TiNbRh₂ (P4/mmm) by r²SCAN => CIELAB lightness 80, a* coordinate in CIELAB color space 2, yellowness (b*) 4, chroma in the CIE L*a*b* colour space 5
Y₃Rh₉B₂As (P3̄m1) by r²SCAN => CIELAB lightness 80, a* coordinate in CIELAB color space -1, yellowness (b*) 6, chroma in the CIE L*a*b* colour space 6
Ag₃In₂Ga (Cmcm) by r²SCAN => CIELAB lightness 91, a* coordinate in CIELAB color space 0.00, yellowness (b*) 3, chroma in the CIE L*a*b* colour space 3
NaSbPo₂ (C2/c) by r2SCAN+rVV10 => CIELAB lightness 80, a* coordinate in CIELAB color space -1, yellowness (b*) 1, chroma in the CIE L*a*b* colour space 1
Rh₂Ga (P6₃/mmc) by r²SCAN => CIELAB lightness 84, a* coordinate in CIELAB color space -3, yellowness (b*) 1, chroma in the CIE L*a*b* colour space 3
Zr₆RuGe₂ (P6̄2m) by r²SCAN => CIELAB lightness 77, a* coordinate in CIELAB color space -1, yellowness (b*) 1, chroma in the CIE L*a*b* colour space 1
Ti2WRu (P4/mmm) by r²SCAN => CIELAB lightness 79, a* coordinate in CIELAB color space 0.00, yellowness (b*) 1, chroma in the CIE L*a*b* colour space 1
Sr₃Cu₂Sb₄ (C2/m) by r2SCAN+rVV10 => CIELAB lightness 73, a* coordinate in CIELAB color space 4, yellowness (b*) 1, chroma in the CIE L*a*b* colour space 4
AlSn4 (P2/c) by r²SCAN => CIELAB lightness 92, a* coordinate in CIELAB color space 0.00, yellowness (b*) 0.00, chroma in the CIE L*a*b* colour space 0.00
La₂PdSi (Amm2) by r²SCAN => CIELAB lightness 75, a* coordinate in CIELAB color space 1, yellowness (b*) 5, chroma in the CIE L*a*b* colour space 5
MgAg₈Al₂ (C2/m) by r²SCAN => CIELAB lightness 86, a* coordinate in CIELAB color space 4, yellowness (b*) 4, chroma in the CIE L*a*b* colour space 6
AgMgSn₂Se₄ (P2/m) by r²SCAN => CIELAB lightness 66, a* coordinate in CIELAB color space 0.00, yellowness (b*) -9, chroma in the CIE L*a*b* colour space 9
Pd₃ZnAl₂ (P4/mmm) by r²SCAN => CIELAB lightness 83, a* coordinate in CIELAB color space 5, yellowness (b*) 36, chroma in the CIE L*a*b* colour space 37
ZrCo2Al5 (I4/mmm) by r²SCAN => CIELAB lightness 74, a* coordinate in CIELAB color space -1, yellowness (b*) 2, chroma in the CIE L*a*b* colour space 2
Nb₆Mo₅Si (Immm) by r²SCAN => CIELAB lightness 82, a* coordinate in CIELAB color space 0.00, yellowness (b*) 3, chroma in the CIE L*a*b* colour space 3
Ni₂RuZnN (P4/mmm) by r²SCAN => CIELAB lightness 75, a* coordinate in CIELAB color space 1, yellowness (b*) 9, chroma in the CIE L*a*b* colour space 9
BaCuZn2 (R3m) by r²SCAN => CIELAB lightness 85, a* coordinate in CIELAB color space -7, yellowness (b*) 26, chroma in the CIE L*a*b* colour space 27
NbPtGe (Pnma) by r²SCAN => CIELAB lightness 77, a* coordinate in CIELAB color space 0.00, yellowness (b*) 2, chroma in the CIE L*a*b* colour space 2
GdMn₄Al₈ (I4/mmm) by r²SCAN => CIELAB lightness 75, a* coordinate in CIELAB color space 2, yellowness (b*) 0.00, chroma in the CIE L*a*b* colour space 2
LaMgPt (Pnma) by r²SCAN => CIELAB lightness 79, a* coordinate in CIELAB color space -2, yellowness (b*) 8, chroma in the CIE L*a*b* colour space 8
PtAsS (Pca2₁) by r²SCAN => CIELAB lightness 69, a* coordinate in CIELAB color space -5, yellowness (b*) -5, chroma in the CIE L*a*b* colour space 7
TaVMo₃ (Cmcm) by r²SCAN => CIELAB lightness 82, a* coordinate in CIELAB color space 0.00, yellowness (b*) 0.00, chroma in the CIE L*a*b* colour space 0.00
Zr₇PS₁₂ (R3̄) by r²SCAN => CIELAB lightness 67, a* coordinate in CIELAB color space -4, yellowness (b*) -2, chroma in the CIE L*a*b* colour space 4
Au4GaSn2Sb (P2/m) by r²SCAN => CIELAB lightness 92, a* coordinate in CIELAB color space -1, yellowness (b*) -1, chroma in the CIE L*a*b* colour space 1
Zr₂ZnGa₃ (Fmmm) by r²SCAN => CIELAB lightness 75, a* coordinate in CIELAB color space 0.00, yellowness (b*) 2, chroma in the CIE L*a*b* colour space 2
Zr₆CON (P4₂nm) by r²SCAN => CIELAB lightness 71, a* coordinate in CIELAB color space 1, yellowness (b*) 1, chroma in the CIE L*a*b* colour space 1
Li₂RhAl (F4̄3m) by r²SCAN => CIELAB lightness 85, a* coordinate in CIELAB color space 0.00, yellowness (b*) 4, chroma in the CIE L*a*b* colour space 4
Sr₂Ga₃ (Fdd2) by r²SCAN => CIELAB lightness 82, a* coordinate in CIELAB color space -2, yellowness (b*) 6, chroma in the CIE L*a*b* colour space 6
Pd₈Zn₂P (P4/mmm) by r²SCAN => CIELAB lightness 82, a* coordinate in CIELAB color space 1, yellowness (b*) 4, chroma in the CIE L*a*b* colour space 4
Pd₂Zn₂In (P4/mbm) by r²SCAN => CIELAB lightness 80, a* coordinate in CIELAB color space 2, yellowness (b*) 5, chroma in the CIE L*a*b* colour space 6
AgAu₁₄Bi (P4/mmm) by r²SCAN => CIELAB lightness 84, a* coordinate in CIELAB color space 7, yellowness (b*) 12, chroma in the CIE L*a*b* colour space 14
ordered Sr₀.₅Ca₀.₅GaSn (P6₃/mmc) by r²SCAN => CIELAB lightness 80, a* coordinate in CIELAB color space 0.00, yellowness (b*) 1, chroma in the CIE L*a*b* colour space 1